Computed values

The N<sub>i</sub><sup>×</sup> defect in TiVGe [I4/mmm] (supercell size: 30 atoms) was studied in r²SCAN-L, where its DOS within ~0.4 eV of E<sub>F</sub> equals 0.546 states/eV per atom. Within r²SCAN+D3(BJ), Sr substituting for K in CsKO2 [C2/c] (1 in 8) (remark: doubtful) is found to have a total magnetization of the cell of 0.111 μ_B and a largest local magnetic moment (spin contribution) of 0.004 μ_B. Within PET-OMAD-S (machine-learned potential), the (110) surface of RhZnSn [F-43m] (8.6 Å film) is found to have a specific surface energy of 1.12 J/m2. Within DFT (LDA), the Br<sub>S</sub> defect (site 7 of 8) in ordered Mg<sub>0.25</sub>Zn<sub>0.75</sub>S [P3m1] (1 out of 24) (remark: doubtful) is found to have a total magnetization of the cell of 0.004 μ_B and a largest local magnetic moment (spin contribution) of 0.000 μ_B. Within optPBE-vdW, Sb substituting for Sn in HfSnS4 [C2/m] (1 in 6) is found to have a calculated electronic gap between occupied and empty levels of 0.000 eV. The H<sub>i</sub><sup>×</sup> defect in ZrTiTa<sub>2</sub>Si<sub>8</sub> [Amm2] (supercell size: 36 atoms) was studied in hybrid DFT (HSE06), where its DOS within ~0.4 eV of E<sub>F</sub> equals 0.347 states/eV per atom. The Pb<sub>Ga</sub> defect in hexagonal YGaO<sub>3</sub> [P6<sub>3</sub>cm] (1 out of 6) was studied in DFT (r2SCAN), where its total magnetization of the cell equals 1 μ_B and its largest local magnetic moment (spin contribution) equals 0.210 μ_B. Within TASK, RbSrSb(1 0 0) [P4/nmm] (t<sub>film</sub> = 11.2 Å) is found to have a VBM depth below vacuum of 2.74 eV. Within DFT-PBEsol, Ba<sub>2</sub>La<sub>2</sub>SiGe<sub>3</sub> [Cm] is found to have a heat of formation of -0.73 eV/atom. Within DFT-PBEsol, the Ga<sub>Al</sub> defect (3-fold site) in LaRhAl<sub>5</sub> [P4/mmm] (1 out of 20) is found to have a DOS within ~0.4 eV of E<sub>F</sub> of 0.301 states/eV per atom. A neutral Sr vacancy (site 1 of 2) in Sr3ScTi2O9 [P-3m1] (30-atom cell, from the pure elements) was studied in PET-OMAD-S (machine-learned potential), where its E<sub>f</sub> equals 9.50 eV. LaYMg<sub>5</sub>Cd [P4/mmm] was studied in GAM, where its V/N equals 25.1 Å3/atom. The Ga<sub>As</sub><sup>×</sup> defect in Ga<sub>4</sub>P<sub>2</sub>AsSb [Pm] (supercell size: 32 atoms) was studied in DFT (LDA) (remark: doubtful), where its total magnetization of the cell equals 0.006 μ_B. Within hybrid DFT (HSE06), the C<sub>i</sub><sup>×</sup> defect in MnAgZn [P4/nmm] (supercell size: 24 atoms) is found to have a DOS within ~0.4 eV of E<sub>F</sub> of 0.302 states/eV per atom, a spin polarization near the Fermi level of -19.02 %, a total magnetization of the cell of 28.2 μ_B and a largest local magnetic moment (spin contribution) of 3.868 μ_B. RbPbSbCl<sub>6</sub> [P312] was studied in DD-RSH-CAM, where its calculated largest energy gap near the Fermi level equals 5.073 eV and its calculated electronic gap between occupied and empty levels equals 5.073 eV. Within DFT (LDA), Cu<sub>2</sub>C<sub>3</sub>S<sub>3</sub> [P-1] is found to have a DOS within ~0.4 eV of E<sub>F</sub> of 0.240 states/eV per atom. ordered W<sub>0.5</sub>Mo<sub>0.5</sub>Ge<sub>2</sub>(0 1 0) [Cmmm] (t<sub>film</sub> = 4.1 Å) was studied in r²SCAN+SOC, where its specific surface energy equals 1.53 J/m2. Nb<sub>2</sub>Ru<sub>6</sub>B(1 1 1) [Fm-3m] (t<sub>film</sub> = 13.6 Å) was studied in r²SCAN+D3(BJ)-ATM, where its specific surface energy equals 3.12 J/m2. PdAu<sub>4</sub>In [C2/m] was studied in r²SCAN+SOC, where its DOS within ~0.2 eV of E<sub>F</sub> equals 0.297 states/eV per atom. Within r²SCAN+D3(BJ)+SOC, IrB3 [P-6m2] is found to have a heat of formation of 0.00 eV/atom. Within DFT (r2SCAN), BaPt<sub>2</sub>InSn(0 1 0) [P2<sub>1</sub>/m] (t<sub>film</sub> = 7.0 Å) is found to have a specific surface energy of 0.80 J/m2. Within DFT (r2SCAN), a (001) film of Ba2PdGa2 (about 11 Å thick (on the ordered crystal's own axes), with In for the outermost Ga) is found to have a DOS within ~0.2 eV of E<sub>F</sub> of 0.813 states/eV per atom. Within MACE-MPA-0+D3(BJ) (machine-learned potential), Ca<sub>2</sub>Ti<sub>3</sub>PbO<sub>10</sub> [P-1] is found to have a bulk modulus B<sub>0</sub> of 105 GPa. The Sn<sub>Co</sub> defect in PtCoO<sub>2</sub> [R-3m] (1 out of 7) was studied in DFT-PBEsol, where its DOS within ~0.4 eV of E<sub>F</sub> equals 0.372 states/eV per atom. Within hybrid DFT (HSE06), the C<sub>Ni</sub> defect in NiAl<sub>2</sub>O<sub>4</sub> [I4<sub>1</sub>/amd] (1 out of 4) is found to have a DOS within ~0.4 eV of E<sub>F</sub> of 0.000 states/eV per atom, a total magnetization of the cell of 6 μ_B and a largest local magnetic moment (spin contribution) of 1.744 μ_B. The H<sub>i</sub><sup>×</sup> defect in V<sub>6</sub>MnCo [P4/mmm] (supercell size: 32 atoms) was studied in r²SCAN+rVV10, where its DOS within ~0.4 eV of E<sub>F</sub> equals 0.792 states/eV per atom. RbAuSe(1 0 0) [Cmcm] (t<sub>film</sub> = 13.5 Å) was studied in DFT (LDA) (remark: doubtful: it includes the strain energy of another functional's geometry), where its specific surface energy equals 0.23 J/m2. Within PBEsol+SOC, the (11-20) surface of Np2NSb [R-3m] (6.7 Å film) is found to have a DOS within ~0.2 eV of E<sub>F</sub> of 2.583 states/eV per atom, a largest local magnetic moment (spin contribution) of 3.408 μ_B and a max. abs. orbital moment on a single atom of 2.769 μ_B. The In<sub>Sb</sub><sup>×</sup> defect in InAl<sub>3</sub>As<sub>3</sub>Sb [Amm2] (relative to the pure elements, supercell of 32 atoms) was studied in DFT (r2SCAN), where its E<sub>f</sub> equals 2.47 eV. Ti<sub>3</sub>TlC [Pm-3m] was studied in DFT-PBEsol, where its bulk modulus B<sub>0</sub> equals 160 GPa. Within r²SCAN+D4, Ag4Zn3 [Cmmm] is found to have a DOS within ~0.4 eV of E<sub>F</sub> of 0.324 states/eV per atom. As substituting for N in MgNi2AuN [P4/mmm] (16.7% As) was studied in DFT-PBEsol, where its DOS within ~0.4 eV of E<sub>F</sub> equals 0.598 states/eV per atom.